compound & space group & case & functional & remark & result \\
\hline
non-crystalline In-Zn oxide of metal composition In:Zn = 5:1 & - & O atom (bonded to 2 In and 1 Zn at 1.93 to 2.11 Å), defect-free, melt-quenched sample 7 & r²SCAN & such values missed their lab check; a learned potential made the glass & ¹⁷O quadrupolar coupling constant C_Q 5.62 MHz; EFG tensor asymmetry 0.21 \\
gas-phase oxidative addition WCp2 + HI → WHCp2I & - & - & ωB97X-D3(BJ) & - & q_Hirshfeld(W) in the product 0.23 e \\
gaseous Co(CH2CHCH2)(SiH2Cl)Cl(CO)2 & - & - & ωB97X-D3(BJ) & a species has a lower, rearranged form & μ_tot 3.46 D \\
InSb (F-43m) with Sn on 3.12% of the In sites (4.5×10²⁰ cm⁻³) & - & periodic array of neutral dopants, at the undoped r2SCAN+rVV10 lattice, no spin-orbit coupling & TASK on r2SCAN geometries & not checked against measurements; the Fermi level is uncertain; the sampled k-points may miss some valleys & εF − εc 1.019 eV \\
hexagonal La2O3 & P-3m1 & Zr on La's site next to a vacancy of La, in its lowest form at each charge & DD-r2SCAN & the supercell may bias an open shell's anisotropy; not checked against measurements & dE_f/dε_∥ ((001) biaxial strain, tension positive, charge state -3, EF = E_VBM) -139 meV/%; lowest slope of formation energy vs. tensile strain among defect orientations, uniaxial stress along [100], charge -3, Fermi level at the valence band maximum -42 meV/%; upper limit over orientations of the formation energy vs. tensile strain slope, uniaxial stress along [100], charge -3, Fermi energy at the valence band edge -13 meV/% \\
Al2O3 on InGaZnO4 (both amorphous) & - & Ga atom (bonded to 3 O at 1.87 to 1.96 Å and 1 Zn at 2.45 Å; 1.5 Å from the defect's centre; 0.5 Å into the amorphous InGaZnO4 from the interface) at an O vacancy (charge 0; 0.2 Å into the amorphous InGaZnO4 from the interface) in a stack & HSE & one small model of the interface & ground-state IAO charge of Ga 0.43 e \\
HCOOH adsorbed on Mo(110) precovered with 1.1 PhMe per nm² & - & supercell area of 1.75 nm² & optB88-vdW//rev-vdW-DF2 & the same calculation in rev-vdW-DF2 missed its lab check on clean surfaces; the clean surface's cell may differ in width & change in adsorption energy relative to the clean surface (positive = weaker binding) 0.00 eV \\
molybdenum phosphide & No. 187 & interstitial Ti atom & r²SCAN & not checked against measurements & dissolution energy of Ti, referenced to bulk Ti 5.58 eV \\
Hf(HI)NI2* → HfNI2* + HI* on Hf/N-terminated HfN(100) & - & - & harmonic transition-state theory on RPBE//rev-vdW-DF2 & freeing the products takes more than this barrier; a reactant or product has no intact minimum & log10 of the forward rate coefficient in s⁻¹ at 200 °C 11.0; log10 of the forward rate coefficient in s⁻¹ at 300 °C 11.3; log10 of the forward rate coefficient in s⁻¹ at 400 °C 11.5 \\
the reaction CHCHCH* → C2H2* + CH* on Al-terminated Ni2Al3(10-11) & - & - & r2SCAN+rVV10//rev-vdW-DF2 & the same calculation in rev-vdW-DF2 missed its lab check; a much lower path may exist & transition-state energy relative to the adsorbed reactant 1.53 eV \\
Si0.5Ge0.5(100)-(2×1):H (one H per dimer atom) & - & etch step (*Ge)(*Si)GeH2 + H(g) → (*Si)GeH3 + *Ge• (H• breaking the Ge-Ge back bond; once the site has reacted with 1 H2), at a site with one Ge that starts bonded to H at 1.53, H at 1.54, Si at 2.39 and Ge at 2.43 Å, whose 2.43 Å bond breaks, 1.22 nm² cell & r2SCAN+rVV10 & one random arrangement of the alloy & new Ge-H bond length in the product 1.54 Å \\
alpha-aluminium oxide & - & Ta incorporated on the Al sublattice, neutral defect with 2 unpaired electrons & r2SCAN + T-matrix & not checked against measurements; leaves out scattering by the defect's spin or reorientation & lowest resonance frequency in phonon scattering from the phase shifts, including broad resonances 3.6 THz \\
rupture of the Si–N linkage of Si(NH2)3–NH2 (a molecular model of silicon nitride) on reaction with the F⁻ ion in water & - & extra explicit waters: 3, etchant: 1 M, mechanism: associative & ωB97M-V/C-PCM//B3LYP-D4 & this method missed its lab check & Gibbs energy ΔG at 25 °C of the third intermediate (an adduct) referenced to infinitely separated reactants 44.7 kJ mol⁻¹ \\
trinickel silicide & No. 221 & Cl bound to the Si vacancy, chlorine with 12 Ni in its first coordination shell & PBEsol on rescaled r2SCAN geometries & not checked against measurements; the small cell strains the interstitial, raising its energy & binding energy Eb between the vacancy and the Cl interstitial (zero-point vibrations omitted, positive if binding is favourable) 5.74 eV; trapping energy of interstitial chlorine at the vacancy (positive if trapping is favourable, including r2SCAN zero-point energy) 5.79 eV \\
β-Si3N4(10-10) with 4.5 NH2 and 4.5 NH per nm² & - & etch step (*N)SiF3 + H2O(g) → *NH + SiF3(OH)(g) (H2O breaking the last Si-N back bond; once the site has reacted with 2 HF; the site also has a dative bond to *NH2), 1.32 nm² cell & HSE06-D3(BJ)//r2SCAN+rVV10 & - & lowest unoccupied orbital energy ε_LUMO of the slab relative to E_vac (post-step, any volatile product removed) -0.87 eV \\
clean (111) surface of rhodium & - & band of the C-C stretch of CH bonded to two C and Rh (mixed with the bend of CH bonded to two C and Rh; skeletal bend at CH bonded to two C and Rh; the 3rd highest in wavenumber of 3 such; one mode per cell) at the reacting site after the step RuCp2 → Ru(C5H5)* + C5H5*, 1.0 nm² surface cell & rev-vdW-DF2 & the product may have lower forms & avg. bond length (stretching bonds) 1.478 Å \\
reaction Si(OH)3-OGa(OH)2(H2O) + H3PO4 (aqueous Si–O cleavage, Ga silicate cluster model) & - & extra explicit waters: 3, etchant: 1 M, mechanism: associative & B3LYP-D4/C-PCM & this method missed its lab check; the metal has fewer neighbors than in many solids, so may react far more easily than its film; the metal may hold too few waters; forms with a further bridge, which can be much lower, were left out & Gibbs free energy rise ΔG (25 °C, between the two barrier-defining points of ωB97M-V) 77.1 kJ mol⁻¹ \\
B3 aluminum antimonide & - & Se incorporated on the Sb sublattice & r2SCAN+rVV10 with HSE06 band edges & this method missed its lab check & highest stable charge state 1 e; lowest thermodynamically stable charge state 0.00 e \\
amorphous-phase HfO2 & - & reaction Hf-O + H2S → Hf-SH + H-O of one molecule with one Hf-O bond, lowest located in a site search for this bond type & r2SCAN on r2SCAN+rVV10 geometries & barely checked against measurements; a learned potential made the glass; probably about 0.2 eV too low, to judge by coupled cluster on molecules; the search is unsure in glasses with a metal; the molecule may have easier ways to react; the attacked bond doesn't fully break; a higher saddle may lie on the way & energy of the transition state with respect to the separated reactants (free molecule and glass) 1.69 eV \\
zinc-blende ZnSe & F-43m & N on Se's site next to a vacancy of Se, charge +1, atom: Zn with 1 N at 1.91 Å and 2 Se at 2.46 Å, 1.9 Å from the defect & HSE06 ΔSCF on r2SCAN geometries & such values missed their lab check, which had only other elements & Zn 2p core-level binding energy shift from the defect-free crystal 0.43 eV \\
V_O + NH complex near the a-HfO2/a-InGaZn4O7 interface & - & 0.2 Å into the a-HfO2 from interface 1 & HSE & one site in one model; the glass itself may hold the carrier; the passivant doesn't stay bonded at the defect; the defect moves or rebonds away from this site; a nearby site is lower; a lower state of another sort isn't counted; includes a wider rearrangement of the stack; an unsure charge correction; this method missed its lab check & thermodynamic charge-state transition energy (+6/+5) measured from the valence band top of amorphous InGaZn4O7 0.97 eV \\
HZO & No. 7 & C-Mg pair (C_O–Mg_Hf), polar orthorhombic phase, Hf and Zr in alternate (001) planes, charge -1, spin 1/2, on the O site with 2 Hf and 1 Zr at a mean 2.11 Å, about C1 symmetry, nucleus: Zr with 6 O at 2.06 to 2.44 Å and 1 C at 2.31 Å, 2.31 Å from the atom with the most spin & DD-PBE0 on HSE06 geometries & the isotropic part lacks core polarization & ⁹¹Zr anisotropic hyperfine coupling constant b (A∥ = a + 2b) -4.46 MHz \\
amorphous-phase Zn2SiO4 & - & reaction Si-O + HCl → Si-Cl + H-O of one molecule with one Si-O bond, at a representative 1.65 Å Si–O bond, with the attacked Si coordinated by 4 O, and the leaving O by 1 Si and 2 Zn at 117° and 134° to that bond & r2SCAN+rVV10 & a learned potential made the glass; other bonds change too; the molecule splits at another bond first; the attacked bond doesn't fully break & zero-point vibrational energy correction to the reaction energy (isolated molecule and bare glass as reactants) 0.14 eV \\
reaction HN(CH3)2* → N(CH3)2* + H* on Al-terminated γ-TiAl(110) precovered with 8.8 C per nm² & - & supercell area of 1.37 nm² & harmonic transition-state theory on r2SCAN+rVV10//rev-vdW-DF2 & the same calculation in rev-vdW-DF2 missed its lab check on clean surfaces' barriers; the layer has a lower arrangement that the search missed; the surface itself rearranges; counts from the reactant's rearranged layer; may include a further rebuilding of the surface; the layer is metastable; any barrier to entering the layer is left out; the slab's lower magnetic state isn't used & log10 of the reactive uptake coefficient at 300 °C, excluding site blocking by the layer 0.0 \\
wurtzite AlN & P63mc & Sc on Al's site next to a vacancy of Al, charge -1, spin 1, about Cs symmetry, nucleus: Al with 4 N at 1.87 to 1.90 Å, 1.87 Å from the atom with the most spin, mean of 2 alike & HSE & the isotropic part lacks core polarization & ²⁷Al principal hyperfine constant Aii (smallest in magnitude) -13.0 MHz; intermediate-magnitude principal component of A(²⁷Al) -14.7 MHz; largest-magnitude principal value of the ²⁷Al hyperfine tensor -14.8 MHz \\
bilayer of α-In2Se3-type In2Te3 (fourfold side up) on α-In2Se3-type In2Te3 (fourfold side down) sliding from AbBcA BcAaB to AbBcA CaBbC stacking & - & stacking notation starts at the bottom, capitals mark anions & r2SCAN+rVV10 & not checked against measurements & unsigned potential step across a free-standing α-In2Se3-type In2Te3 layer on this lattice 1.005 V \\
zirconium monocarbide & No. 225 & vacancy-mediated W diffusion, replacing zirconium, with a zirconium-site vacancy as its partner & PBEsol on r2SCAN geometries & the same calculation in r2SCAN missed its lab check; a lower path may be missing & Ea for diffusion at constant cv 5.45 eV \\
copper dialuminide & No. 140 & C16 structure, (110)[001] shear, all other stress components relaxed & r²SCAN & - & true shear stress at a shear strain of 1.4% 0.54 GPa; true shear stress at a shear strain of 3.5% 1.19 GPa; true shear stress at a shear strain of 7% 1.86 GPa; true shear stress at a shear strain of 10.5% 2.74 GPa; true shear stress at a shear strain of 14% 4.61 GPa; true shear stress at a shear strain of 17.5% 6.06 GPa \\
amorphous In-Ga-Zn oxide (In:Ga:Zn = 1:2:1) & - & O atom (bonded to 2 Ga and 1 Zn; 3.58 Å from the defect) at interstitial H (charge +1; as a hydroxyl; nearest metals Zn at 2.3 Å, In at 2.4 Å, Ga at 2.6 Å, In at 2.6 Å and Ga at 2.8 Å) & LAK on r2SCAN geometries & such values missed their lab check; a learned potential made the glass & ¹⁷O quadrupolar coupling constant C_Q 5.56 MHz \\
wurtzite gallium(III) nitride & - & Be-F pair (Be_Ga–F_i), q = -1, point group Cs & r²SCAN & - & d(Be–F) at the defect 1.546 Å; net integrated spin magnetization 1 μ_B \\
initially clean Si(111)-(2×2) adatom–rest-atom surface after adsorption of 15.6 Cl atoms per nm² & - & 1.53 nm² supercell & r2SCAN+rVV10 & a rebuilt layer, which a real surface needn't reach; this method missed its lab check on level shifts & HOMO level of the slab's upper half relative to vacuum -6.27 eV; lowest unoccupied state in the upper half of the slab, referenced to the vacuum level -4.85 eV \\
protolysis SiF2(CH3)(N(CH3)2) + HF → SiF3N(CH3)2 + CH4 (gas phase) & - & - & transition-state theory with Eckart tunneling on ωB97M-V//ωB97X-D3(BJ) & this method missed its lab check on rates & log10 k at 100 °C (high-pressure limit, k in cm³ molecule⁻¹ s⁻¹) -32.1; log10 k at 200 °C (high-pressure limit, k in cm³ molecule⁻¹ s⁻¹) -28.3; log10 k at 300 °C (high-pressure limit, k in cm³ molecule⁻¹ s⁻¹) -25.8; log10 k at 400 °C (high-pressure limit, k in cm³ molecule⁻¹ s⁻¹) -24.0 \\